DFT results

| compound | space group | system | theory | surface energy [J/m²] |
|---|---|---|---|---|
| Cd2AsCl | P3m1 | (11-20) surface, 6.8 Å film | DFT (PBE) | 0.1 |
| ScAgS2 | R3m | (11-20) surface, 3.7 Å film | DFT (PBEsol) | 0.5 |